DFT results

| compound | space group | system | expt. | theory | remark | net magnetic moment μ [Bohr magnetons per atom] |
|---|---|---|---|---|---|---|
| cubic CoCu3 | Fm-3m | - | - | DFT-LDA | - | 0.23 |
| LaMnAu2 | P4/mmm | +2% biaxial strain in the (001) plane | - | GGA-PBE | - | 1.02 |
| CsCl-type TmCd | Pm-3m | - | - | DFT-LDA | - | 0.61 |
| cubic CoTi | Pm-3m | - | - | AM05 | doubtful | 0.00 |
| monoclinic Co3NiSb2As6 | P2/m | - | - | GGA-PBE | - | 0.00 |
| orthorhombic CoPt2Cu | Pmmm | - | - | GGA-PBEsol | - | 0.67 |
| trigonal TiSi2C2Sn | P3m1 | - | - | rSCAN | - | 0.07 |
| Co7PtPd6 | P4/mmm | - | - | WC | - | 1.11 |
| hexagonal YFe3GaBi | P-6m2 | uniaxial [1-100] strain of -1.5% | - | GGA-PBEsol | - | 0.00 |
| tetragonal K2NiO2 | I4/mmm | -2.4% (001) biaxial strain | - | TASK | - | 0.40 |
| ZrCoH3 | Cmcm | - | - | rSCAN | - | 0.27 |
| rhombohedral CoFe | R-3m | uniaxial [0001] strain of -1.5% | unstrained CoFe (CuZn type, Pm-3m): saturation moment per atom 2.35 μB (0 K, ordered state) | GGA-PBEsol | - | 2.01 |